{"formula": "α-cristobalite SiO2(101) surface with a coverage of 4.9 F/nm²", "case": "etch step (*O)SiF3 + HF(g) + H2O(g) → *OH + H2O(g) + SiF4(g) (HF breaking the last Si-O back bond, with H2O as the proton's relay; once the site has reacted with 2 HF), 1.63 nm² cell", "xc": "r2SCAN+rVV10", "remark": "the saddle covers only a later part of the step; charges from the smooth valence density", "Bader charge of the reacting Si atom at the transition state [e]": 3.30, "Bader charge of the reacting F atom at the transition state [e]": -0.84}